DFT results

Q: What does SevenNet-0 (machine-learned potential) give for the V_Zn× defect (site 1 of 3) in Cd₂Zn₃SSe₄ (R3m, No. 160) (30-atom supercell, referenced to the pure elements)?
A: The formation enthalpy is 2.73 eV.

Q: What does optB88-vdW give for the Au_Ag defect in MgAg₂SiSSe₃ (Cm, No. 8) (sublattice concentration 1/8)?
A: The calculated widest gap in the density of states around EF is 0.862 eV and the calculated HOMO-LUMO energy gap ΔEHL is 0.862 eV.

Q: What does optB88-vdW give for Al₄PAsSb₂ (11-20) (P3m1, No. 156) (6.2 Å thick film)?
A: The calculated Eg^dir is 0.789 eV.

Task: estimate the TASK result for an isolated sheet of PbZnTe₂ (P3m1, No. 156) (number of layers: 2).
Answer: calculated electronic band gap 1.80 eV

Q: What does PET-OMat-S (machine-learned potential) give for Li2BaSiSSe3 (Cm)?
A: The bulk modulus B0 is 35 GPa.

Task: estimate the r²SCAN result for the Nb_Cu× defect in NbIrCu₄ (F-43m, No. 216) (24-atom supercell, referenced to the pure elements).
Answer: formation enthalpy 1.72 eV

Task: estimate the HSE06 result for ordered TlCl₀.₆Br₀.₄ (C2/m, No. 12).
Answer: cell volume per atom 36.4 Å^3/atom

Task: estimate the WC result for orthorhombic MnAl₆.
Answer: DOS near EF (about ±0.4 eV) 0.338 states/eV per atom

Task: estimate the HSE06 result for the N_O defect (site 1 of 3) in HfAsO₄F (C2/m, No. 12) (sublattice concentration 1/16).
Answer: energy of substitution 4.88 eV

Task: estimate the r²SCAN result for the V_Sc× defect in ScZr₂InN (P4/mmm, No. 123) (30-atom supercell, referenced to the pure elements).
Answer: formation enthalpy 1.74 eV

Q: What does LDA give for the (100) surface of Na4InBr5 (I4/m) (19.2 Å film)?
A: The electron affinity is 2.37 eV.

Q: What does LDA give for the (010) surface of TaIr5 (Cmmm) (5.8 Å film)?
A: The DOS near EF (about ±0.2 eV) is 0.915 states/eV per atom.

Q: What does AM05+U give for Cu₄Co₂SiGeO₁₀ (Cm, No. 8)?
A: The calculated electronic band gap is 0.86 eV.

Task: estimate the HSE06 result for the Cd_Mg defect in MgBeSi₂P₄ (I-4, No. 82) (sublattice concentration 1/4).
Answer: calculated widest gap in the density of states around EF 1.992 eV and calculated HOMO-LUMO energy gap ΔEHL 1.992 eV

Q: What does PBEsol give for the Co_Al defect in NiAs-type aluminum arsenide (sublattice concentration 1/18)?
A: The DOS near EF (about ±0.4 eV) is 0.265 states/eV per atom.

Task: estimate the LDA result for SnTe₅ (100) (P2/m, No. 10) (16.4 Å thick film).
Answer: WF 5.28 eV

Task: estimate the r2SCAN+rVV10 result for the S_Se defect in Y₂MnSe₄ (I4₁/amd, No. 141) (sublattice concentration 1/16).
Answer: total magnetic moment per cell 20 Bohr magnetons and highest spin moment of any atom 4.473 Bohr magnetons

Q: What does MEAM (force field) give for Co₄Ni (001) (Immm, No. 71) (18.3 Å thick film)?
A: The γ_surf is 1.91 J/m^2.

Q: What does PBEsol give for Sc₃PdO (100) (I4/mcm, No. 140) (6.0 Å thick film)?
A: The calculated electronic band gap is 0.00 eV.

Q: What does r2SCAN+SOC give for YAu₄ (001) (C2/m, No. 12) (9.4 Å thick film)?
A: The DOS near EF (about ±0.2 eV) is 0.344 states/eV per atom.

Task: estimate the PBEsol result for the (100) surface of Ca2AsH (P4/nmm) (8.7 Å film).
Answer: valence band maximum below the vacuum level 2.91 eV

Q: What does r²SCAN give for Ga substituting for Pb in β-PbO2 (P42/mnm) (1 in 8)?
A: The energy of substitution is -0.36 eV.

Task: estimate the r²SCAN result for WRh₈ (110) (I4/mmm, No. 139) (11.4 Å thick film).
Answer: WF 4.79 eV

Task: estimate the HSE06 result for the Nb_Ti× defect (site 2 of 3) in NbTi₅C₆ (P2/m, No. 10) (24 atoms/cell).
Answer: DOS near EF (about ±0.4 eV) 0.185 states/eV per atom